DFT results

Formula	Symmetry	Method	E_form [eV per atom]
SrCaAgF5	Cmcm	r2SCAN meta-GGA	-3.5
VZn2	I4/mmm	r2SCAN meta-GGA	-0.1
MnBe3	R-3m	r2SCAN meta-GGA	-0.2
Zr3O	R-3m	DFT (PBEsol)	-1.4
BaCaPtAs2	C2/m	r2SCAN meta-GGA	-1.2
CrGeO3(OH)	P2_1	r2SCAN meta-GGA	-1.8
CaMo4Au2	Pmma	r2SCAN meta-GGA	-0.1
MgMnGe	P4/nmm	r2SCAN meta-GGA	-0.3
Ta5N3	P-3c1	r2SCAN meta-GGA	-1.1
CaSeO3	P2_1/m	r2SCAN+U	-2.1
HfTcSb	I4/mmm	r2SCAN meta-GGA	-0.5
LaTa2NbN6	Pnma	HSE06 hybrid DFT	-1.2
Ca4O3	Pmm2	r2SCAN meta-GGA	-2.7
FeCoIr2	P4mm	r2SCAN meta-GGA	0.0
Li(CF4)2(PF6)	R3	r2SCAN+rVV10	-2.4
Ta3Al3Bi4	P6/mmm	r2SCAN+rVV10	0.3
Li2GeIrO6	R3	r2SCAN meta-GGA	-1.5
SrZnSn5	Pbam	r2SCAN meta-GGA	-0.3
Bi2GaSnTe6	P-1	r2SCAN+rVV10	-0.3
Ca3Ag4Au3	P2_1/m	r2SCAN meta-GGA	-0.5
SmAgUO5	P2_1/c	r2SCAN meta-GGA	-2.9
Sn2TcO6	P-31m	r2SCAN meta-GGA	-1.6
BiAl3Te3	R-3m	r2SCAN+rVV10	-0.3
La2ZnNiS6	Pc	r2SCAN+rVV10	-1.5